Calculated properties

According to HSE06 hybrid DFT, BaMgZn2Ga2 in P-3m1 has a computed bandgap energy of 0.00 eV. At the HSE06 hybrid DFT level, the (1 1 1) surface plane of Pd$_2$P (palladium phosphide) in Fm-3m (9.8 Å film) shows a computed bandgap energy of 0.00 eV. At the HSE06 hybrid DFT level, the (1 1 0) surface plane of Hf-Mn-Fe compound Hf$_3$Mn$_2$Fe in P4/mmm (8.8 Å film) shows a computed bandgap energy of 0.00 eV. According to SCAN+rVV10, K$_2$PtSb$_2$ (potassium platinum antimonide) in Cmcm has a computed bandgap energy of 0.56 eV. At the r2SCAN meta-GGA level, the (0 0 1) surface plane of Co-Cu-Al compound CoCu$_2$Al$_8$ in C2/m (9.9 Å film) shows a computed bandgap energy of 0.00 eV. At the DFT-LDA level, a film with its surfaces parallel to the (100) planes of Sc-Zr-In compound ScZrIn (about 8 Å thick, with Pb for the outermost In) shows a computed bandgap energy of 0.00 eV. According to HSE06 hybrid DFT, Cu$_2$BaSb$_2$Se$_6$ in P-1 has a computed bandgap energy of 1.27 eV. At the GGA-PBEsol level, a film with its surfaces parallel to the (100) planes of CaRuCuSi$_2$ (calcium ruthenium copper silicide) (about 8 Å thick, with Mg for the outermost Ca) shows a computed bandgap energy of 0.00 eV.